DFT results

| Crystal | System | Theory | Remark | EB(Cu 2p3/2) (EF = 0, calibrated to one experimental line) [eV] | Cu 2p3/2 chemical shift referenced to the substrate's own Cu 2p3/2 line [eV] |
|---|---|---|---|---|---|
| adsorbate-free Cu(111) | surface Cu atom (bonded to 9 Cu, and to C and Fe of the adsorbate; level with the adsorbate-free surface's top heavy atom; one of 2 alike) beside reacted Fe(CO)5 (split into C4FeO4 (on Cu) and CO (on Cu)), areal coverage of 1.14 per square nanometer | RPBE ΔSCF on r2SCAN+rVV10 geometries | its lab check passed, but had no case like this; other products may be lower | 932.96 | 0.15 |